{"formula": "C2Si3", "sg": "Imm2", "case": "P = 20 GPa", "xc": "LAK", "density of states within about 0.2 eV of the Fermi level [states/eV per atom]": 0.153}
{"formula": "As3GaIn5P3", "sg": "P3m1", "xc": "PBEsol", "volume [Å³/atom]": 25.9}